Calculated properties

- reduced-density amorphous InGaZnO$_{4}$ (ρ = 5.53 g cm⁻³), Zn atom (bonded to 5 O; 3.07 Å from the defect) at interstitial H (charge -1; as a hydroxyl; nearest metals Zn at 2.3 Å, Zn at 2.4 Å, Ga at 3.0 Å, In at 3.0 Å and Zn at 3.0 Å): LAK on r2SCAN geometries (remark: such values missed their lab check; a learned potential made the glass; metals trap two of the electrons, and in HSE06 such forms are almost never as stable as charge +1; includes a lasting rearrangement of the glass) quadrupole coupling C_Q of ⁶⁷Zn 22.5 MHz